DFT results

With r2SCAN, we obtain for Hf2Pb2B (P-3m1) a ρ of 11.31 g cm⁻³, a cohesive energy of the solid of 5.16 eV per atom and a density of states at the Fermi level of 0.712 per eV per atom.

In experiments on TlNO2 (CsCl type, Pm-3m), the density is 5.7 g/cm³ (single crystal, displacement in xylene). Calculations on thallium nitrite (TlNO2) (Amm2) with r²SCAN+rVV10 yield a ρ of 6.44 g cm⁻³, a formation energy ΔEcp relative to the most competing phases of 165 meV atom⁻¹ and a cohesive energy of the solid of 3.67 eV per atom.

Calculations on CrB-type SrGe (Cmcm) with PBE yield a ρ of 4.54 g cm⁻³, a formation energy ΔEcp relative to the most competing phases of -44 meV atom⁻¹, a cohesive energy of the solid of 3.30 eV per atom and a density of states at the Fermi level of 0.34 per eV per atom.

With r2SCAN, we obtain for LiCaBi (Pnma) a ρ of 5.44 g cm⁻³, a formation energy ΔEcp relative to the most competing phases of -80 meV atom⁻¹ and a cohesive energy of the solid of 2.95 eV per atom.

Calculations on KSiBO4 (P63) with r2SCAN yield a ρ of 2.89 g cm⁻³, a formation energy ΔEcp relative to the most competing phases of 26 meV atom⁻¹ and a cohesive energy of the solid of 6.01 eV per atom.

With r2SCAN, we obtain for C11H9O10 (P-3) a ρ of 1.38 g cm⁻³, a formation energy ΔEcp relative to the most competing phases of 103 meV atom⁻¹ and a cohesive energy of the solid of 5.18 eV per atom.

Calculations on ScOsSi (P-62m) with r2SCAN yield a ρ of 9.53 g cm⁻³, a formation energy ΔEcp relative to the most competing phases of -101 meV atom⁻¹, a cohesive energy of the solid of 6.46 eV per atom and a density of states at the Fermi level of 0.21 per eV per atom.

With PBE, we obtain for Rh2B (I4/mcm) a ρ of 10.56 g cm⁻³, a formation energy ΔEcp relative to the most competing phases of 153 meV atom⁻¹, a cohesive energy of the solid of 6.03 eV per atom and a density of states at the Fermi level of 1.25 per eV per atom.

With r2SCAN, we obtain for Sc2Pt2Hg (P4mm) a ρ of 11.94 g cm⁻³, a formation energy ΔEcp relative to the most competing phases of 49 meV atom⁻¹, a cohesive energy of the solid of 4.98 eV per atom and a density of states at the Fermi level of 0.46 per eV per atom.

With r2SCAN, we obtain for LaPt6B2 (P6/mmm) a ρ of 14.55 g cm⁻³, a formation energy ΔEcp relative to the most competing phases of -81 meV atom⁻¹, a cohesive energy of the solid of 6.35 eV per atom and a density of states at the Fermi level of 0.28 per eV per atom.

With r²SCAN+rVV10, we obtain for thallium(I) arsenate (Tl3AsO4) (P63) a ρ of 7.93 g cm⁻³, a formation energy ΔEcp relative to the most competing phases of -79 meV atom⁻¹ and a cohesive energy of the solid of 3.89 eV per atom.

As measured, PbTiO3 (P4mm) has a density of 7.9 g/cm³ (single crystal). Calculations on tetragonal PTO (P4mm) with r2SCAN yield a ρ of 7.60 g cm⁻³, a formation energy ΔEcp relative to the most competing phases of -27 meV atom⁻¹ and a cohesive energy of the solid of 5.75 eV per atom.

In experiments on CsGeCl3 (hexagonal), the density is 3.15 g/cm³ (298 K). With r²SCAN+rVV10, we obtain for rhombohedral perovskite cesium germanium trichloride a ρ of 3.37 g cm⁻³, a formation energy ΔEcp relative to the most competing phases of -16 meV atom⁻¹ and a cohesive energy of the solid of 3.35 eV per atom.

Calculations on YPt6B2 (R-3m) with r2SCAN yield a ρ of 15.44 g cm⁻³, a formation energy ΔEcp relative to the most competing phases of 43 meV atom⁻¹, a cohesive energy of the solid of 6.31 eV per atom and a density of states at the Fermi level of 0.37 per eV per atom.

With r²SCAN+rVV10, we obtain for Nb3ICl6 (I4/mmm) a ρ of 3.88 g cm⁻³, a formation energy ΔEcp relative to the most competing phases of 63 meV atom⁻¹ and a cohesive energy of the solid of 4.39 eV per atom.

Calculations on spinel zinc cobaltite with r2SCAN yield a ρ of 6.27 g cm⁻³, a formation energy ΔEcp relative to the most competing phases of -73 meV atom⁻¹ and a cohesive energy of the solid of 4.68 eV per atom.

When Ba2Sb (I4/mmm) is measured, the density is 5.23 g/cm³ (La2Sb type, X-ray diffraction). With r2SCAN, we obtain for Ba2Sb (I4/mmm) a ρ of 5.02 g cm⁻³, a formation energy ΔEcp relative to the most competing phases of 28 meV atom⁻¹, a cohesive energy of the solid of 3.29 eV per atom and a density of states at the Fermi level of 0.38 per eV per atom.

With r2SCAN, we obtain for Cs2Ge2O3 (I213) a ρ of 4.78 g cm⁻³, a formation energy ΔEcp relative to the most competing phases of 62 meV atom⁻¹ and a cohesive energy of the solid of 4.08 eV per atom.

With r2SCAN, we obtain for IrB3S3 (Cm) a ρ of 6.24 g cm⁻³, a formation energy ΔEcp relative to the most competing phases of 79 meV atom⁻¹ and a cohesive energy of the solid of 5.30 eV per atom.

With PBEsol, we obtain for Cs3Cd2Cl2F5 (I4/mmm) a ρ of 4.91 g cm⁻³.

With r²SCAN+rVV10, we obtain for Cs2LiScBr6 (P-6m2) a ρ of 4.09 g cm⁻³, a formation energy ΔEcp relative to the most competing phases of 37 meV atom⁻¹ and a cohesive energy of the solid of 3.62 eV per atom.

With r2SCAN, we obtain for Th2Zr3Pt3 (Cmcm) a ρ of 12.17 g cm⁻³, a formation energy ΔEcp relative to the most competing phases of 101 meV atom⁻¹, a cohesive energy of the solid of 6.62 eV per atom and a density of states at the Fermi level of 1.06 per eV per atom.

Calculations on CaAuBi (F-43m) with r²SCAN+rVV10 yield a ρ of 9.15 g cm⁻³, a formation energy ΔEcp relative to the most competing phases of -94 meV atom⁻¹, a cohesive energy of the solid of 3.65 eV per atom and a density of states at the Fermi level of 0.09 per eV per atom.

With r2SCAN, we obtain for Ti2Nb3Ge3 (Cmcm) a ρ of 7.55 g cm⁻³, a formation energy ΔEcp relative to the most competing phases of 26 meV atom⁻¹, a cohesive energy of the solid of 5.65 eV per atom and a density of states at the Fermi level of 0.73 per eV per atom.

Calculations on SrCu4As2 (R-3m) with PBE yield a ρ of 6.75 g cm⁻³, a formation energy ΔEcp relative to the most competing phases of 34 meV atom⁻¹, a cohesive energy of the solid of 3.44 eV per atom and a density of states at the Fermi level of 0.23 per eV per atom.

With r²SCAN+rVV10, we obtain for LaZrSb (I4/mmm) a ρ of 6.97 g cm⁻³, a formation energy ΔEcp relative to the most competing phases of 51 meV atom⁻¹, a cohesive energy of the solid of 5.30 eV per atom and a density of states at the Fermi level of 0.76 per eV per atom.

With r2SCAN, we obtain for Ba3Tm2O5Cl2 (I4/mmm) a ρ of 6.33 g cm⁻³ and a formation energy ΔEcp relative to the most competing phases of -8 meV atom⁻¹.

With PBEsol, we obtain for La3PdAg2In3 (P-62m) a ρ of 8.21 g cm⁻³ and a density of states at the Fermi level of 0.63 per eV per atom.

Calculations on Ta12Ge16Si8H (P1) (no spin) with r2SCAN yield a ρ of 10.53 g cm⁻³, a cohesive energy of the solid of 5.57 eV per atom and a density of states at the Fermi level of 0.341 per eV per atom.

With r²SCAN+rVV10, we obtain for YGaHf2Se6 (P-31m) a ρ of 6.23 g cm⁻³, a formation energy ΔEcp relative to the most competing phases of 96 meV atom⁻¹ and a cohesive energy of the solid of 5.14 eV per atom.

Calculations on La3PS3 (R3c) with r2SCAN yield a ρ of 5.27 g cm⁻³, a formation energy ΔEcp relative to the most competing phases of -8 meV atom⁻¹ and a cohesive energy of the solid of 5.76 eV per atom.

With r2SCAN, we obtain for ScCu2 (I4/mmm) a ρ of 6.42 g cm⁻³, a formation energy ΔEcp relative to the most competing phases of -6 meV atom⁻¹, a cohesive energy of the solid of 4.18 eV per atom and a density of states at the Fermi level of 0.36 per eV per atom.